Calculated properties

- Al<sub>2</sub>AuNi<sub>3</sub> (P4/mmm, tetragonal): DFT-r2SCAN perceptual lightness L* 79, color coordinate a* 0.00, CIELAB b* (+ yellow, − blue) 8, CIELAB chroma 8
- Ca2Pd4GaAl3 (P-4m2): DFT-r2SCAN perceptual lightness L* 87, color coordinate a* -2, CIELAB b* (+ yellow, − blue) 4, CIELAB chroma 4
- Al<sub>6</sub>CuLa (P4/mmm, tetragonal): DFT-r2SCAN perceptual lightness L* 81, color coordinate a* 0.00, CIELAB b* (+ yellow, − blue) -4, CIELAB chroma 4
- CuAg12Au3 (P4/mmm): DFT-r2SCAN perceptual lightness L* 96, color coordinate a* -2, CIELAB b* (+ yellow, − blue) 20, CIELAB chroma 20
- SrCuZn11 (C2/m): DFT-r2SCAN perceptual lightness L* 88, color coordinate a* 1, CIELAB b* (+ yellow, − blue) 0.00, CIELAB chroma 1
- ordered V<sub>3</sub>Ga<sub>0.5</sub>Al<sub>0.5</sub> (Pm-3, cubic): DFT-r2SCAN perceptual lightness L* 81, color coordinate a* -2, CIELAB b* (+ yellow, − blue) 1, CIELAB chroma 2
- YIrSn (Pnma): DFT-r2SCAN perceptual lightness L* 71, color coordinate a* -2, CIELAB b* (+ yellow, − blue) -3, CIELAB chroma 4
- Ca2Pd2Ag3 (C2/m): DFT-r2SCAN perceptual lightness L* 76, color coordinate a* 3, CIELAB b* (+ yellow, − blue) 3, CIELAB chroma 4
- MgCu (R-3m): DFT-r2SCAN perceptual lightness L* 88, color coordinate a* 3, CIELAB b* (+ yellow, − blue) 7, CIELAB chroma 7
- W<sub>2</sub>Ta (C2/m, monoclinic): DFT-r2SCAN perceptual lightness L* 78, color coordinate a* 2, CIELAB b* (+ yellow, − blue) 2, CIELAB chroma 3
- AlZnHf<sub>4</sub>C<sub>2</sub> (P-6m2, hexagonal): DFT-r2SCAN perceptual lightness L* 70, color coordinate a* 8, CIELAB b* (+ yellow, − blue) 3, CIELAB chroma 8
- SnGaMgY (Pmmm, orthorhombic): DFT-r2SCAN perceptual lightness L* 84, color coordinate a* 0.00, CIELAB b* (+ yellow, − blue) 2, CIELAB chroma 2
- Au<sub>3</sub>Y<sub>2</sub>La<sub>3</sub> (Immm, orthorhombic): DFT-r2SCAN perceptual lightness L* 81, color coordinate a* -5, CIELAB b* (+ yellow, − blue) 1, CIELAB chroma 5
- MgPd4Zn5 (P4/mmm): DFT-r2SCAN perceptual lightness L* 86, color coordinate a* -1, CIELAB b* (+ yellow, − blue) 12, CIELAB chroma 12
- RuVNb<sub>3</sub> (C2/m, monoclinic): DFT-r2SCAN perceptual lightness L* 83, color coordinate a* 0.00, CIELAB b* (+ yellow, − blue) 3, CIELAB chroma 4
- Sn<sub>2</sub>Au<sub>5</sub>Ag<sub>5</sub> (C2/m, monoclinic): DFT-r2SCAN perceptual lightness L* 89, color coordinate a* 0.00, CIELAB b* (+ yellow, − blue) 6, CIELAB chroma 6